{"compound": "amorphous B35C44Si21 (mass density 2.629 g cm⁻³)", "method": "r²SCAN+rVV10", "remark": "a learned potential made the glass; this method failed its lab check; its conductivities tend to be low", "κ_AF at 100 K [W/(m·K)]": 0.500, "κ_AF at 150 K [W/(m·K)]": 0.849, "κ_AF at 200 K [W/(m·K)]": 1.13, "κ_AF at 250 K [W/(m·K)]": 1.34, "κ_AF at 400 K [W/(m·K)]": 1.72, "κ_AF at 500 K [W/(m·K)]": 1.85}